First-principles data

1. CsKCAs2 [Cm], 1 + 1 superlattice: r²SCAN+D3(BJ) highest phonon frequency at q = 0 for the cell used in the calculation 1126 cm^-1
2. CaCe3S4 [Cmmm]: PBEsol near-Fermi-level density of states (DOS, window half-width ≈ 0.4 eV) 2.875 states/eV per atom, near-EF spin polarization 49.96 %, max. atomic spin moment ms 0.704 μB
3. Ir2Sn2SeS [Pc], (2+2) SL: r²SCAN formation energy -0.48 eV/atom
4. AlTe [Fm-3m]: LDA near-Fermi-level density of states (DOS, window half-width ≈ 0.4 eV) 0.427 states/eV per atom
5. SnGeO4 [Pmma], (2+2) SL: PBEsol static dielectric constant 13.8
6. Ti2Si [I4/mcm]: HSE06 cell volume per atom 15.3 A^3/atom
7. Ti4ZnGaN2 [P-6m2], 1 + 1 superlattice: r²SCAN cell volume per atom 13.0 A^3/atom
8. Zn2Ga2O5 [R3m]: PBEsol CBM effective mass 0.19 m_0
9. RhSnPb [Cmce], (1+1) SL: r²SCAN density ρ 10.79 g/cm³, average nearest-neighbor distance 2.802 Å, cell parameter a 12.79 Å, b 6.425 Å, lattice constant c 6.426 Å, average distance between Sn and its 4 nearest neighbours 2.780 Å
10. YSiGe [I-4m2], 1 + 1 superlattice: HSE06 near-Fermi-level density of states (DOS, window half-width ≈ 0.4 eV) 0.306 states/eV per atom
11. TaMoC2 [P-6m2], 1 + 1 superlattice: MACE-MPA-0 (machine-learned potential) K0 361 GPa
12. Ag4InGa [Amm2], (1+1) SL: PBEsol K0 98 GPa
13. BaPdAgBiSb [Pma2], 2 + 2 superlattice: vdW-DF-cx near-Fermi-level density of states (DOS, window half-width ≈ 0.4 eV) 0.407 states/eV per atom
14. GaSe, nanosheet, parallel bilayer, Se-on-Se stacking: PBEsol+D3(BJ) calculated minimum direct band gap 1.585 eV
15. TiNi2SiGe [I4mm], (1+1) SL: r²SCAN formation energy -0.52 eV/atom
16. TaCo2 [Fd-3m]: SevenNet-0 (machine-learned potential) formation energy -0.25 eV/atom